Calculated properties

With DFT (PBEsol), we obtain for the (11-20) surface of Ga3AlAs4 [P3m1] (8.0 Å film) an electron affinity (EA) of 3.9 eV. Calculations on AlB₃P₂As₂(11-20) [R3m, #160] (8.5 Å thick film) with DFT (LDA) yield an electron affinity (EA) of 5.0 eV. Calculations on SiGe₂N₄(010) [P2₁/m, #11] (6.0 Å thick film) with optB88-vdW yield an electron affinity (EA) of 4.9 eV. With DFT (PBE), we obtain for Mo incorporated on the W sublattice in a sheet of tungsten ditelluride (WTe₂) (1 of 12 replaced) an electron affinity (EA) of 3.6 eV. Calculations on InGaAlAs₃(11-20) [P3m1, #156] (4.2 Å thick film) with hybrid DFT (HSE06) yield an electron affinity (EA) of 3.3 eV. With DFT (LDA), we obtain for CdZn₂SSe₂(010) [Cm, #8] (8.1 Å thick film) an electron affinity (EA) of 4.4 eV. With DFT (PBEsol), we obtain for an atomically thin sheet of SnSSe an electron affinity (EA) of 5.4 eV. Calculations on a (001) slab of cesium oxide (Cs₂O) [Pnnm, #58] (4.2 Å thick film) with HSEsol yield an electron affinity (EA) of 0.9 eV. Experiment gives Cs2O (phase not stated) an electron affinity of 0.6 eV (approximate, layer in S-1 photocathode). With rev-vdW-DF2, we obtain for a sheet of ZrSnS4 [P2/m] (1 layer) an electron affinity (EA) of 6.4 eV. Calculations on an atomically thin sheet of ZnSnBr₆ with DFT (PBEsol) yield an electron affinity (EA) of 5.0 eV. With PBE+D3, we obtain for an atomically thin sheet of PbSnI₆ [R3, #146] (1L nanosheet) an electron affinity (EA) of 5.5 eV. Calculations on ordered GaP₀.₄As₀.₆(100) [Imm2, #44] (3.9 Å thick film) with DFT (r2SCAN) yield an electron affinity (EA) of 3.6 eV. With r2SCAN+D3(BJ), we obtain for an atomically thin sheet of BiSb₃S₃Te₃ [Cm, #8] (2 layers thick) (remark: doubtful) an electron affinity (EA) of 4.8 eV. Calculations on w-boron nitride(11-20) [P6₃mc, #186] (5.1 Å thick film) with revPBE yield an electron affinity (EA) of 2.5 eV. In the lab, BN (cubic, F-43m) shows an electron affinity of -0.3 eV. Calculations on a slab cut parallel to the (010) plane of zirconia (ZrO₂) (~8 Å thick, outermost Zr replaced by Hf) with HSE06@PBE yield an electron affinity (EA) of 1.6 eV. With DFT (PBE), we obtain for ordered RbCl₀.₅Br₀.₅(110) [P4/mmm, #123] (11.6 Å thick film) an electron affinity (EA) of 1.5 eV.